RPBE//rev-vdW-DF2 predicts that the dissociation of W((CH3)3CN)2* into W((CH3)3CN)* and (CH3)3CN* on W(110) (remark: no saddle, and the path may rise further) has an Ea along the proposed path (from the adsorbed reactant) of 1.13 eV.
RPBE//rev-vdW-DF2 gives the reaction Al(CH3CH(CH2)CH3)2(CH2CHCH2)* → Al(CH3CH(CH2)CH3)(CH2CHCH2)* + CH3CH(CH2)CH3* on Al/Rh-terminated RhAl(110) (remark: a bond is so stretched that an adsorbate may be little more than its pieces; no saddle was found on the path) an Ea along the proposed path (from the adsorbed reactant) of 0.35 eV.
rev-vdW-DF2 predicts that the dissociation of Ir(cyclo[C(CHCH3)CHCHCHCH])(CHD)* into Ir(CHD)* and cyclo[C(CHCH3)CHCHCHCH]* on the Ir(211) surface (chd: 1,3-cyclohexadiene) (remark: this method missed its lab check; an earlier saddle may be higher; no saddle, and the path may rise further) has an Ea along the proposed path (from the adsorbed reactant) of 0.17 eV.
rev-vdW-DF2 gives *NbH3 → *NbH2 + *H on NbSi2(10-12) (Si-terminated) (remark: this method missed its lab check; the surface itself rearranges; no saddle, and the path may rise further) an Ea along the proposed path (from the adsorbed reactant) of 0.09 eV.
rev-vdW-DF2 gives the elementary step SiFN(CH3)2* → N(CH3)2* + SiF* over the Si termination of hexagonal MoSi2(10-11) (remark: this method missed its lab check; no saddle was found on the path) an Ea along the proposed path (from the adsorbed reactant) of 0.55 eV.
r2SCAN+rVV10//rev-vdW-DF2 predicts that SiFI3(ads) → SiFI2(ads) + I(ads) on Si-terminated IrSi(011) (axes b < a < c) (remark: the same calculation in rev-vdW-DF2 missed its lab check; no saddle, as the path falls straight to the products; the top lies below the separated reactants or products) has an Ea along the proposed path (from the adsorbed reactant) of -0.04 eV and an E_max of the proposed path vs. gas-phase reactant of -0.94 eV.
rev-vdW-DF2 gives *MoCl3 → *MoCl2 + *Cl on Mo3Si(110) (Si-terminated) (remark: this method missed its lab check; no saddle was found on the path) an Ea along the proposed path (from the adsorbed reactant) of 0.20 eV.
rev-vdW-DF2 gives the reaction Ir(C2H4)* → Ir* + C2H4* on Al/Ir-terminated IrAl(110) (remark: this method missed its lab check; no saddle was found on the path) an Ea along the proposed path (from the adsorbed reactant) of 1.11 eV.
r2SCAN+rVV10//rev-vdW-DF2 gives the fragmentation Ta(NH2)(HF)F4(a) → Ta(NH2)F4(a) + HF(a) on (10-11)-oriented ε-TaN with nitrogen termination (remark: the same calculation in rev-vdW-DF2 missed its lab check; the barrier may be far too high, as the path may not begin at the reactant's lowest pose; no saddle, as the path falls straight to the products; a reactant or product has no intact minimum) an Ea along the proposed path (from the adsorbed reactant) of 1.13 eV.
r2SCAN+rVV10//rev-vdW-DF2 gives MoOCl3(ads) → MoOCl2(ads) + Cl(ads) on the Mo(321) surface (remark: the same calculation in rev-vdW-DF2 missed its lab check; it probably has a faster way to split; no saddle, as the path falls straight to the products) an Ea along the proposed path (from the adsorbed reactant) of 0.00 eV and an E_max of the proposed path vs. gas-phase reactant of -6.96 eV.
rev-vdW-DF2 gives the reaction SiH* → H* + Si* on Si-terminated NiSi2(111) (remark: this method missed its lab check; no saddle, and the path may rise further) an Ea along the proposed path (from the adsorbed reactant) of 0.14 eV.
RPBE//rev-vdW-DF2 predicts that the reaction Ru(C6H6)(chd)* → Ru(chd)* + C6H6* on Ru(10-15) (chd: 1,3-cyclohexadiene) (remark: no saddle, as the path falls straight to the products; the top lies below the separated reactants or products) has an Ea along the proposed path (from the adsorbed reactant) of -0.06 eV and an E_max of the proposed path vs. gas-phase reactant of -1.08 eV.
RPBE//rev-vdW-DF2 predicts that the reaction Ti(CH3C(CH2)CH3)CpCl2* → TiCpCl2* + CH3C(CH2)CH3* on Al-terminated γ-TiAl(110) (remark: may include the slab's own magnetism; no saddle, as the path falls straight to the products) has an Ea along the proposed path (from the adsorbed reactant) of 0.18 eV.
RPBE//rev-vdW-DF2 gives detachment of CH2CHCH2 from surface-bound Co(CH2CHCH2), with both CH2CHCH2 and Co staying adsorbed, on Co(0001) (remark: no saddle, as the path falls straight to the products) an Ea along the proposed path (from the adsorbed reactant) of 0.55 eV.
RPBE//rev-vdW-DF2 predicts that Al(CH3CH(CH2)CH3)Cl2* → AlCl2* + CH3CH(CH2)CH3* on CoAl(110) (mixed Al/Co termination) (remark: no saddle, as the path falls straight to the products) has an Ea along the proposed path (from the adsorbed reactant) of 0.21 eV and an E_max of the proposed path vs. gas-phase reactant of -0.29 eV.
rev-vdW-DF2 gives the reaction CuCl* → Cu* + Cl* on Al-terminated θ-CuAl2(001) precovered with 3.4 CH3CH(CH2)CH3 per nm² (1.46 nm² cell) (remark: this method missed its lab check on clean surfaces' barriers; the surface itself rearranges; the layer rearranges into a higher form than its reference, and a lower one may exist; no saddle, as the path falls straight to the products) an Ea along the proposed path (from the adsorbed reactant) of 0.18 eV, a ΔE from the separately adsorbed products to the top of the proposed path of 0.82 eV and an E_max of the proposed path vs. gas-phase reactant of -3.10 eV.